Calculations on a (010)-oriented surface of AsBaSb (P2_1/m, no. 11) (6.4 Å film) with PET-MAD-S 1.6 (machine-learned potential) yield a surface energy of 0.62 J/m2.
Calculations on the (110) surface of Ni2AgSi (P4/mmm) (3.9 Å film) with r²SCAN yield a surface energy of 1.52 J/m2.
Calculations on a (010)-oriented surface of niobium cobalt germanide (NbCoGe) (Pnma, no. 62) (7.4 Å film) with vdW-DF2 (remark: doubtful: it includes the strain energy of another functional's geometry) yield a surface energy of 1.75 J/m2.
Calculations on a (100)-oriented surface of manganese iron silicide (MnFeSi2) (P2_1, no. 4) (4.4 Å film) with PET-OMat-S (machine-learned potential) yield a surface energy of 2.07 J/m2.
Calculations on a (11-20)-oriented surface of strontium lanthanum copper antimonide (SrLaCu2Sb2) (P-3m1, no. 164) (4.4 Å film) with LDA (remark: doubtful: it includes the strain energy of another functional's geometry) yield a surface energy of 1.06 J/m2.
With r²SCAN, we obtain for a (110)-oriented surface of intermetallic Hf5Co4Zn (P4/mmm, no. 123) (4.4 Å film) (remark: doubtful) a surface energy of 2.00 J/m2.
With HSE06, we obtain for a (110)-oriented surface of intermetallic CuZnBi (F-43m, no. 216) (10.9 Å film) (remark: doubtful: it includes the strain energy of another functional's geometry) a surface energy of 0.54 J/m2.
With HSE12, we obtain for a (11-20)-oriented surface of AsS2Y3 (P-3m1, no. 164) (3.9 Å film) (remark: doubtful: it includes the strain energy of another functional's geometry) a surface energy of 1.16 J/m2.